[rev-vdW-DF2] CCHC(O)CHC adsorbed on the Rh (211) facet (remark: this method missed its lab check): formation energy referenced to gas-phase CH4, H2O and H2 = 5.28 eV
[HSE06 hybrid DFT] N_O defect in amorphous InGaZnO4 with a low mass density of 5.53 g cm⁻³, for E_F at the conduction band minimum and ½N2 and ½O2 reservoirs, at the oxygen site formerly bound to zinc at 1.84 and 1.87 Å and indium at 2.11 Å (remark: a learned potential made the glass; not checked against measurements, and a related check on crystals missed; a single hole may be bound too weakly; one site in one model; may include the glass's own relaxation): ΔE_f (charge 0) = 4.42 eV
[RPBE//rev-vdW-DF2] HCOO/Ru(0001) with 1.3 EtCp nm⁻² preadsorbed, periodic surface cell of 1.59 square nanometres (remark: the same calculation in rev-vdW-DF2 missed its lab check on clean surfaces): formation energy referenced to gas-phase H2O, CH4 and H2 = 1.64 eV
[RPBE//rev-vdW-DF2] Mo(cyclo[CCHCHCHCH])Cp adsorbed on Mo(321) (remark: the same calculation in rev-vdW-DF2 missed its lab check): formation energy referenced to solid Mo and gas-phase CH4 and H2 = 10.81 eV